DFT results

Ta<sub>5</sub>VIr<sub>2</sub> in P-4m2 / r2SCAN / cell volume per atom 16.4 Å^3/atom